DFT results

formula	symmetry	case	method	remark	result
clean GaAs (110)	-	reaction H2Se(g) → SeH* + H* (dissociative adsorption; SeH goes to the Ga atom and H to the As atom) at two bonded surface atoms (bare Ga and bare As), 1.35 nm² cell	HSE06-D3(BJ)//r2SCAN+rVV10	r2SCAN+rVV10 missed its lab check on barriers	Ea (relative to the adsorbed state) 0.84 eV; relative energy of the transition state (zero = separated reactants) -0.19 eV; reverse reaction barrier 1.09 eV
Si(100)-(2×1), with one I on each dimer atom	-	etch step (*Si)2(*SiI)SiI + I(g) → Si-I-Si, with the radical bridging the two atoms whose bond has parted (I• breaking the Si-Si back bond), 1.18 nm² cell	HSE06-D3(BJ)//r2SCAN+rVV10	not checked against measurements; includes the strain of a crowded layer; other bonds change too; without the halogen atom's spin-orbit coupling	product energy with respect to the separated reactants 0.75 eV
AlN	-	Ga_Al–Ge_Al complex, charge 0, spin 1/2, about Cs symmetry, nucleus: N with 3 Al at 1.86 to 1.90 Å and 1 Ge at 1.97 Å, 1.97 Å from the atom with the most spin, mean of 2 alike	PBEsol on HSE06 geometries	this charge is never the stable one	¹⁴N isotropic hyperfine coupling constant 73.0 MHz; ¹⁴N anisotropic hyperfine constant b (A∥ = a + 2b) 5.34 MHz; ¹⁴N nuclear quadrupole coupling constant 1.51 MHz; spin density integrated over the atom's Voronoi cell 0.130 electrons
HfSiO4	I41/amd	Zn on Hf's site, net spin 1 μB at charge -1 and 0 μB at charge -2	HISS	one charge is never the lowest (negative U)	configuration-coordinate difference ΔQ between the q = -1 and q = -2 equilibrium geometries 3.13 amu^½ Å; max. atomic displacement, -1/-2 0.21 Å
wurtzite AlN with Be on 16.7% of the cation sites and Sn on 16.7% of the cation sites	-	stress-free, one quasi-random Al32Be8Sn8N48 cell, uniform polarization reversal through the layered hexagonal structure	r2SCAN+rVV10	-	saddle-point volume per cation site 20.55 Å³; axial ratio c/a at the transition state 1.355; theoretical band-gap energy (at the transition state) 1.4 eV
aqueous wet-etch step in which water breaks the Si-Br bond of the post-halogen-etch silicon model cluster Si(SiH3)3-Br	-	2 further explicit waters, in pure water, associative path	r2SCAN-D4/SMD//B3LYP-D4	this method missed its lab check; no saddle was found, so a constrained structure stands in for it	activation free energy from the separated reactants to the first transition state (Si–O bond formation) at 25 °C 26.8 kJ mol⁻¹
wurtzite GaN	P63mc	F on N's site next to Fe on Ga's site, charge +1, spin 2, about Cs symmetry, nucleus: Ga with 4 N at 1.91 to 1.95 Å, 3.31 Å from the atom with the most spin	HSE06	the isotropic part lacks core polarization	isotropic hf interaction constant a of ⁶⁹Ga 12.5 MHz; anisotropic part (A∥ − a_iso)/2 of the ⁶⁹Ga hyperfine interaction 1.00 MHz
low-density amorphous InGaZnO4 (4.75 g/cm³)	-	O atom (bonded to 1 Ga and 2 Zn; 3.34 Å from the defect) at interstitial H (charge -1; as a hydroxyl; nearest metals In at 2.5 Å, Zn at 2.7 Å, Zn at 2.7 Å, In at 3.6 Å and Ga at 3.6 Å)	r2SCAN	not checked against measurements; a learned potential made the glass; metals trap two of the electrons, and in HSE06 such forms are almost never as stable as charge +1; without the cell's charged background, about 0.2 eV higher per unit of positive charge; with the core hole its sign may differ	initial-state O 1s core-level shift (CLS) from the mean O binding energy in the defect-free film -0.27 eV; initial-state chemical shift of the O 1s XPS binding energy from the same atom's defect-free value -0.01 eV
Sr single atom on pristine GaSe monolayer, free-standing	-	-	r2SCAN+rVV10	not checked against measurements	through-plane migration barrier across the sheet from the landing site 2.11 eV
polar orthorhombic Hf0.75Zr0.25O2 (space group 29) with cation-site Sc at 12.5% and compensating O vacancies on 3.12% of the O sublattice	-	stress-free, one quasi-random Hf21Zr7Sc4O62 cell, single domain, axis 1 the long one and 3 along the polarization as counted from fluorite	HSE06	not checked against measurements	piezoelectric strain coefficient d31 -0.2 pm/V; piezoelectric strain coefficient d32 -2.6 pm/V; piezoelectric strain coefficient d15 -0.3 pm/V; piezoelectric strain coefficient d24 7.8 pm/V
EtSH adsorbed on fluorinated anatase TiO2(001), with 4.7 terminal F per nm²	-	coverage 0.78 per nm², intact	r2SCAN+rVV10	the real surface's reconstruction is left out	total Bader charge summed over the adsorbate atoms, net of nuclear charge 0.19 e; vacuum level shift upon adsorption -0.89 eV
reaction HI* → H* + I* on Si-terminated CoSi2(111) precovered with 7.2 I per nm²	-	1.12 nm² cell	harmonic transition-state theory on rev-vdW-DF2	this method missed its lab check on clean surfaces' barriers	log₁₀ of the forward rate constant kf (s⁻¹) at 200 °C 12.5; log₁₀ of the forward rate constant kf (s⁻¹) at 300 °C 12.6; log₁₀ of the forward rate constant kf (s⁻¹) at 400 °C 12.6; log10 of the backward rate constant in site⁻¹ s⁻¹ at 300 °C and unit coverages 9.1; base-10 logarithm of the reaction probability per incident gas molecule at 300 °C, if not blocked by the layer 0.0
Ga2SSe bilayer of GaSe-type layers in AbbA BaaB stacking, the lower layer Se-Ga-Ga-S and the upper S-Ga-Ga-Se from the bottom	-	sites lettered from the bottom, anions in capitals	optB86b-vdW	not checked against measurements	VBM relative to the vacuum level above -5.763 eV; E_CBM w.r.t. the vacuum above the top surface -3.986 eV
hydroxylated (-111) surface of monoclinic HfO2 with 2.3 terminal and 2.3 bridging OH groups per nm²	-	N atom (in C12H30N4W; bonded to C and W) of reacted W(NtBu)2(NMe2)2 (turned into C12H31N4OW (with OH from the slab, on Hf and O)), coverage 0.57 per nm²	r2SCAN ΔSCF on r2SCAN+rVV10 geometries	its lab check passed, but had no case like this; other products may be lower	BE(N 1s) relative to E_vac of the surface prior to adsorption (single-line experimental calibration) 402.47 eV
short-circuited RuO2(100)/Pca2_1-Hf0.5Zr0.5O2(001)/RuO2(100) heterostructure with each electrode terminated by its O plane	-	8 cation planes thick, ordered alloy, rutile RuO2 strained to fit the film, abrupt single-domain model, polarization counted from cubic fluorite, with 1/2 O removed and 1/2 F added for each outermost cation at its top interface, polarized toward the top interface	PBEsol on r2SCAN+rVV10 geometries	the same calculation in HSE06 missed its lab check; an electrode reconstructed	Φn (P pointing away from the interface) 3.12 eV; n-type SBH (polarization into the interface) 1.86 eV; φBp at the interface where P points from the electrode into the film 0.91 eV; Schottky barrier for holes ΦBp (P toward the contact) 2.16 eV
uncovered (110) face of molybdenum	-	Cl atom (bonded to Al, and to Mo of the surface) of intact adsorbed AlMeCl2, coverage 0.89 per nm²	r2SCAN on r2SCAN+rVV10 geometries	at best metastable, as a reacted form is lower	ground-state q_Bader(Cl) -0.77 e; atoms-in-molecules (AIM) charge on Cl with the core vacancy present and its charge counted -0.13 e; number of electrons gained by the adsorbate on core-hole formation from Bader analysis, which overestimates the charge transfer 0.68